Q: What does harmonic transition-state theory on optB88-vdW//rev-vdW-DF2 give for the dissociation of adsorbed H2 into 2 H adatoms on Ru(0001) with C2H5 preadsorbed at 5.9 nm⁻² (in-plane cell area 1.02 nm²) (remark: the same calculation in rev-vdW-DF2 missed its lab check on clean surfaces' barriers; getting through the layer probably has a higher barrier; no saddle, as the path falls straight to the products)?
A: The log10 of the site-normalized backward rate constant in s⁻¹ at unit coverages, 300 °C is 6.2 and the log10 of the unblocked reaction probability per gas-surface encounter at 300 °C (no blocking by the layer) is -0.7.